Compound; Symmetry; System; Theory; Remark; Result
PdMg2Sr; Cmcm, #63; -; PBEsol; doubtful: the k-mesh, or the interpolation on it, may be too coarse; electronic density of states near the Fermi level (within about 0.2 eV) 0.614 states/eV per atom
FePrSi; P4/nmm, #129; -; r2SCAN; -; electronic density of states near the Fermi level (within about 0.2 eV) 0.905 states/eV per atom
Pd3Ir; Pm-3m, #221; in the unit cell of IrRh3; SOGGA; doubtful; "electronic density of states near the Fermi level (within about 0.2 eV) 1.231 states/eV per atom; average vF 3.521 10⁵ m/s"
Ti3TaC2Si2; Pmm2, #25; at 9 GPa; LDA; doubtful: the average over energy may be far from the value at the Fermi level itself, and can even change the other way; electronic density of states near the Fermi level (within about 0.2 eV) 0.531 states/eV per atom
SnCuNi2; P4/mmm, #123; -; WC; -; "electronic density of states near the Fermi level (within about 0.2 eV) 0.566 states/eV per atom; average vF 4.524 10⁵ m/s"
Ni2YO6; P-31m, #162; -; PBEsol; -; "electronic density of states near the Fermi level (within about 0.2 eV) 0.799 states/eV per atom; spin polarisation near the Fermi level -23.88 %; maximum local spin moment 0.076 μ_B"
Ta4CdC2As; P-6m2; -; r2SCAN; -; electronic density of states near the Fermi level (within about 0.2 eV) 0.315 states/eV per atom
Pb4Sb2S; I4/mmm, #139; -; AM05; -; electronic density of states near the Fermi level (within about 0.2 eV) 0.277 states/eV per atom